First-principles data

| Formula | Case | Method | Strain energy Es [meV atom⁻¹] | Shear stress [GPa] |
|---|---|---|---|---|
| CdI2-type hafnium disulfide | sheared by +3.38% between the [11̄00] and [112̄0] axes | PBE+D3(BJ) | 4.601 | 2.027 |